r2SCAN meta-GGA predicts that tantalum on the indium site (Ta_In) in bixbyite In2O3 (charge +2, on the In site with 6 O at 2.13 to 2.23 Å, atom: O with 1 Ta at 1.97 Å and 3 In at 2.25 to 2.37 Å, 2.0 Å from the defect) has an O Bader charge q (ground state) of -1.27 e and a Bader charge difference Δq of O (defective minus pristine crystal) of 0.02 e.
B2GP-PLYP-D3(BJ)//ωB97X-D3(BJ) gives the gas-phase dissociative ionization e⁻ + MoF4(OH) → MoF3(OH) + F⁺ + 2 e⁻ (remark: not checked against measurements) a thermodynamic threshold energy at 0 K of 21.70 eV.
ωB97M-V//ωB97X-D3(BJ) gives the gas-phase EI fragmentation pathway AlH2I + e⁻ → AlHI + H⁺ + 2e⁻ (remark: not checked against measurements) a thermodynamic threshold energy at 0 K of 16.99 eV.
rev-vdW-DF2 on r2SCAN+rVV10 geometries gives the reaction Si-CH3 + CH3OH → Si-OCH3 + CH4 of one molecule with one Si-CH3 bond in hydrogenated amorphous silicon carbonitride (a-SiCN:H, 39 at.% H, Si36N22C28H54 cell) (min. found across such bonds) (remark: barely checked against measurements; the glass is a bond-switching model; probably about 0.2 eV too low, to judge by coupled cluster on molecules) an E(TS) − E(free molecule) − E(empty glass) of 1.18 eV.
r2SCAN meta-GGA predicts that H interstitial near the interface of SiO2 and Si0.75Ge0.25(001) strained to Si (6.8 Å inside Si0.75Ge0.25 from interface 2, neighbours 1 Ge + 1 Si (charge +1) and 1 Si (charge -1)) (remark: one site in one model; its depth differs with its charge; the same calculation in HSE06 missed its lab check) has a +1/-1 trap level above the Si0.75Ge0.25 valence band edge of 0.27 eV.
r2SCAN+rVV10 predicts that the reaction SiH4(g) → SiH3* + H* (dissociative adsorption) at the two atoms of one dimer (bare Si and bare Si) on otherwise H-covered Si(001)-2×1 (2.36 nm² cell) has a zero-point energy correction to the activation energy from the adsorbed state of -0.01 eV, a ZPE correction to the apparent activation barrier, measured from the separated reactants of 0.02 eV, a change in the pre-reaction adsorption energy on including ZPE of 0.04 eV and a ΔZPE of reaction (separated reactants → product) of 0.05 eV.
CCSD(T)//ωB97X-D3(BJ) predicts that the bimolecular oxidative-addition reaction between PtCl2(CO)2(g) and H2O(g) producing PtH(OH)Cl2(CO)2(g) (remark: the same calculation in ωB97M-V missed its lab check on transition metals' reaction enthalpies) has a Δ_rH(298 K) of 187.0 kJ/mol.
r2SCAN meta-GGA gives AlN (wurtzite), Zn content 8.33% and Ti content 8.33% of cation sites (zero external stress, single Al40Zn4Ti4N48 SQS cell, lowest-lying free (unconstrained) switching path found, 48-f.u. cell) (remark: not checked against measurements) a ferroelectric switching barrier of 77.5 meV per formula unit.